Computed values

compound & space group & system & theory & remark & E$_f$ [eV] \\
\hline
tetragonal palladium oxide & - & neutral palladium monovacancy (VPd), 32-atom cell, O-rich & DFT-HSE06 & doubtful: it includes the strain energy of another functional's geometry & 1.54 \\
Ga2Al4AsSb5 & P3m1 & neutral Al vacancy (site 2 of 4), 36-atom cell, from the pure elements & PET-OMat-S (machine-learned potential) & - & 2.13 \\
cadmium oxide (CdO) & Pmmn & neutral cadmium monovacancy (VCd) (site 1 of 2), 24-atom cell, Cd-rich & DFT (LDA) & doubtful: it includes the strain energy of another functional's geometry & 5.41 \\
Sr2IrPdO6 & P-1 & neutral Sr vacancy, 30-atom cell, from the pure elements & PET-OMat-S (machine-learned potential) & - & 6.68 \\
Ir$_3$Zn & P$\bar{6}$m2 & neutral iridium monovacancy (VIr) (next to 9 Ir and 3 Zn), 36-atom cell, Ir-rich & SOGGA & doubtful: it includes the strain energy of another functional's geometry & 2.15 \\
Zr2Sn3S3Se7 & Cm & neutral F interstitial, 30-atom cell, from the pure elements & DFT-r2SCAN & doubtful: it includes the strain energy of another functional's geometry & -2.53 \\
Ca$_2$Ni$_3$P$_4$ & P$\bar{4}$m2 & neutral nickel monovacancy (VNi) (site 3 of 3), 36-atom cell, from the pure elements & DFT-r2SCAN & - & 1.21 \\
Sc$_4$InAl$_2$N$_7$ & Cm & neutral nitrogen monovacancy (VN) (site 3 of 7), 42-atom cell, from the pure elements & DFT-r2SCAN & - & 4.37 \\
CaLa$_2$SnN & P4/mmm & neutral lanthanum monovacancy (VLa), 30-atom cell, from the pure elements & DFT-HSE06 & doubtful: it includes the strain energy of another functional's geometry & 1.32 \\
Ni$_3$Cu$_3$S$_8$ & R$\bar{3}$m & neutral nickel monovacancy (VNi), 28-atom cell, from the pure elements & r2SCAN+rVV10 & - & 3.24 \\
Pd$_6$NiCu & P4/mmm & neutral nickel-on-palladium antisite defect (NiPd) (next to 2 Cu, 2 Ni and 8 Pd), 32-atom cell, from the pure elements & DFT-r2SCAN & doubtful: the cells may be in different spin or electronic states, so their differences needn't come from the stated change & -0.12 \\
MgPbSSe & P$\bar{6}$m2 & neutral sulfur-on-selenium antisite defect (SSe), 32-atom cell, from the pure elements & optB88-vdW & doubtful: it includes the strain energy of another functional's geometry & -0.46 \\
Zr$_3$AlS & Cmcm & neutral zirconium monovacancy (VZr) (15-fold site), 30-atom cell, from the pure elements & PET-MAD-S 1.6 (machine-learned potential) & - & 2.78 \\
Hf$_2$TiN$_2$O$_3$ & Amm2 & neutral hafnium monovacancy (VHf) (site 2 of 3), 48-atom cell, from the pure elements & DFT-PBEsol & - & 13.21 \\
Ca2Pt3PdSi4 & C222 & neutral Pt vacancy (5-fold site), 30-atom cell, from the pure elements & r2SCAN+SOC & doubtful: it includes the strain energy of another functional's geometry & 3.41 \\
NaAu$_3$HfTe$_4$ & P$\bar{4}$3m & neutral tellurium monovacancy (VTe), 36-atom cell, from the pure elements & DFT-PBEsol & doubtful: two programs disagree under PBEsol & 2.31 \\